Vanadium (V, which isn't a vacancy) on Si's site in β-Si3N4 (P63/m) (charge -2, spin 3/2, about Cs symmetry, nucleus: Si with 4 N at 1.64 to 1.77 Å, 2.98 Å from the atom with the most spin) was studied in DD-PBE0 on HSE06 geometries (remark: the isotropic part lacks core polarization), where its isotropic ²⁹Si hyperfine coupling a equals -7.37 MHz and its axial ²⁹Si hyperfine coupling b (A∥ = a + 2b) equals -0.50 MHz.